Computed values

KAgCoBr5 [C2/c] by r²SCAN+U+rVV10 => theoretical VBM–CBM gap 0.19 eV